First-principles data

According to DFT-r2SCAN, rhodium metal (Rh) (Fm-3m) (in hydrostatic tension) (remark: run without spin, though a magnetic state lies lower at the highest stress; past the first instability in r2SCAN) has a smallest rhodium–rhodium separation at maximum stress between atoms that were neighbours at zero strain of 3.01 angstrom and a longest Rh–Rh bond length at peak stress (bonds as defined in the unstrained crystal) of 3.01 angstrom.